Calculated properties

the reaction TiBr4* + Si* → TiBr3* + SiBr* on Si-terminated TiSi(210) (axes b < c < a) was studied in RPBE//rev-vdW-DF2, where its reaction barrier referenced to the separately adsorbed reactants equals 0.41 eV.

Within RPBE//rev-vdW-DF2, the elementary step Al(CH3)2Cl* + ScCl3* → Al(CH3)2Cl2* + ScCl2* on Al/Sc-terminated Al3Sc(111) (remark: only an estimate, as no saddle converged) is found to have a reaction barrier referenced to the separately adsorbed reactants of 1.01 eV.

Within r2SCAN+rVV10//rev-vdW-DF2, the step from cyclo[C(CHCH2)CHCHCHCH]* and O* (initial state) to cyclo[C(CHCH)CHCHCHCH]* and OH* (final state) on the Ni(111) facet (remark: the same calculation in rev-vdW-DF2 missed its lab check) is found to have a reaction barrier referenced to the separately adsorbed reactants of 1.08 eV.

the reaction NH2* + O* → NH* + OH* on Al-terminated Al3Ta(110) was studied in r2SCAN+rVV10//rev-vdW-DF2 (remark: the same calculation in rev-vdW-DF2 missed its lab check), where its reaction barrier referenced to the separately adsorbed reactants equals 1.22 eV.

Within r2SCAN+rVV10//rev-vdW-DF2, the reaction of adsorbed TiBr4 with adsorbed Al to form adsorbed TiBr3 and adsorbed AlBr on the Al-terminated (110) facet of Al3Ti (remark: the same calculation in rev-vdW-DF2 missed its lab check; may include the slab's own magnetism; the program warned about an electronic state) is found to have a reaction barrier referenced to the separately adsorbed reactants of 0.61 eV.

*C2H5 + *O → *CH3CH + *OH on Ir(111) was studied in r2SCAN+rVV10//rev-vdW-DF2 (remark: the same calculation in rev-vdW-DF2 missed its lab check), where its reaction barrier referenced to the separately adsorbed reactants equals 1.27 eV.

the reaction Si2H6* + Br* → SiH3SiH2* + HBr* on Si-terminated ZrSi2(021) (axes c < a < b) was studied in optB88-vdW//rev-vdW-DF2 (remark: the same calculation in rev-vdW-DF2 missed its lab check; a pose with a barely broken bond is lower; probably too high; only an estimate, as no saddle converged), where its reaction barrier referenced to the separately adsorbed reactants equals 1.03 eV.

Within optB88-vdW//rev-vdW-DF2, the surface step Ir(C2H5)(CO)3* + H* → Ir(CO)3* + C2H6* on the Al/Ir-terminated (110) face of IrAl (remark: the same calculation in rev-vdW-DF2 missed its lab check) is found to have a reaction barrier referenced to the separately adsorbed reactants of 1.01 eV.

the reaction TiBr2* + H* → TiBr* + HBr* on Al-terminated γ-TiAl(110) was studied in rev-vdW-DF2 (remark: this method missed its lab check), where its reaction barrier referenced to the separately adsorbed reactants equals 2.48 eV.

SiCl* + H* → Si* + HCl* on Ni2Si(100) (δ phase, Ni termination, cell axes b < a < c) was studied in optB88-vdW//rev-vdW-DF2 (remark: the same calculation in rev-vdW-DF2 missed its lab check), where its reaction barrier referenced to the separately adsorbed reactants equals 1.29 eV.

the reaction between RuF5 and SiI3 adsorbates giving surface-bound RuF4 and SiFI3 on the (110) face of CsCl-type RuSi terminated by both ruthenium and silicon was studied in r2SCAN+rVV10//rev-vdW-DF2 (remark: the same calculation in rev-vdW-DF2 missed its lab check; only an estimate, as no saddle converged; further bonds break past the saddle), where its reaction barrier referenced to the separately adsorbed reactants equals 0.72 eV.

the elementary step N(CH3)2* + NH3* → HN(CH3)2* + NH2* on Hf/N-terminated HfN(100) was studied in r2SCAN+rVV10//rev-vdW-DF2 (remark: the same calculation in rev-vdW-DF2 missed its lab check; the program warned about an electronic state; a lower minimum lies just before the saddle; the top lies below the separated reactants or products), where its reaction barrier referenced to the separately adsorbed reactants equals -0.14 eV.

the reaction H2O* + Cl* → HCl* + OH* on Si-terminated C54-TiSi2(111) was studied in rev-vdW-DF2 (remark: this method missed its lab check), where its reaction barrier referenced to the separately adsorbed reactants equals 0.34 eV.

the bimolecular surface reaction of N(CH3)2 and N2H4 adsorbates to HN(CH3)2 and NH2NH adsorbates on the (111) face of molybdenum was studied in rev-vdW-DF2 (remark: this method missed its lab check), where its reaction barrier referenced to the separately adsorbed reactants equals 0.35 eV.

Within optB88-vdW//rev-vdW-DF2, the reaction between adsorbed Ru(acac)3 and one O adatom that leaves Ru(CH3C(O)CHC(CH2)O)(acac)2 and OH bound to Ru(0001) (acac: acetylacetonate) (remark: the same calculation in rev-vdW-DF2 missed its lab check; an adsorbed state has a lower form, perhaps behind a barrier; the barrier may be too low, as DFT didn't follow the whole path) is found to have a reaction barrier referenced to the separately adsorbed reactants of 1.11 eV.

Within optB88-vdW//rev-vdW-DF2, the Si3H8* + Br* -> SiH3SiH2SiH2* + HBr* step on the Si-terminated tetragonal WSi2(112) slab (remark: the same calculation in rev-vdW-DF2 missed its lab check) is found to have a reaction barrier referenced to the separately adsorbed reactants of 1.39 eV.

Within optB88-vdW//rev-vdW-DF2, the hydrogenation of hfac* by H2O* to hfacH* and OH* on Cu(111) (Hhfac: hexafluoroacetylacetone (enol), hfac: hexafluoroacetylacetonate) (remark: the same calculation in rev-vdW-DF2 missed its lab check; a lower minimum lies just before the saddle) is found to have a reaction barrier referenced to the separately adsorbed reactants of 0.45 eV.

Within optB88-vdW//rev-vdW-DF2, the reaction H2O* + F* → HF* + OH* on Rh(211) (remark: the same calculation in rev-vdW-DF2 missed its lab check; the saddle is mainly another motion than the bond's breaking) is found to have a reaction barrier referenced to the separately adsorbed reactants of 0.17 eV.

the reaction of adsorbed MoCl5 with adsorbed Si to form adsorbed MoCl4 and adsorbed SiCl on the Si-terminated (110) facet of Mo3Si was studied in rev-vdW-DF2 (remark: this method missed its lab check; a lower path, on which other bonds change too, may exist), where its reaction barrier referenced to the separately adsorbed reactants equals 0.68 eV.

the reaction Ni(tmeda)Cl2* + H* → Ni(tmeda)Cl* + HCl* on Ni/Si-terminated NiSi(111) (tmeda: tetramethylethylenediamine) was studied in optB88-vdW//rev-vdW-DF2 (remark: the same calculation in rev-vdW-DF2 missed its lab check; only an estimate, as no saddle converged; further bonds break past the saddle), where its reaction barrier referenced to the separately adsorbed reactants equals 1.19 eV.

Within optB88-vdW//rev-vdW-DF2, Mo(NH)(OH)* + H* → Mo(NH)* + H2O* on the Mo/N-terminated β-Mo2N(001) surface (remark: the same calculation in rev-vdW-DF2 missed its lab check; probably too high; only an estimate, as no saddle converged) is found to have a reaction barrier referenced to the separately adsorbed reactants of 2.73 eV.

Within RPBE//rev-vdW-DF2, the reaction Ni(iPr-amd)* + H* → Ni* + HiPr-amd* on Si-terminated NiSi2(111) (HiPr-amd: N,N'-diisopropylacetamidine, iPr-amd: N,N'-diisopropylacetamidinate) (remark: a much lower path may exist) is found to have a reaction barrier referenced to the separately adsorbed reactants of 1.74 eV.

TaH2* + H* → TaH* + H2* on the N-terminated ε-TaN(10-11) surface was studied in RPBE//rev-vdW-DF2 (remark: freeing the products takes more than this barrier; an earlier saddle may be higher; a reactant or product has no intact minimum), where its reaction barrier referenced to the separately adsorbed reactants equals 1.52 eV.

the reaction of adsorbed SiF with adsorbed H to give adsorbed HF and adsorbed Si on the Si-terminated (112) surface of tetragonal MoSi2 was studied in optB88-vdW//rev-vdW-DF2 (remark: the same calculation in rev-vdW-DF2 missed its lab check; the surface itself rearranges), where its reaction barrier referenced to the separately adsorbed reactants equals 1.96 eV.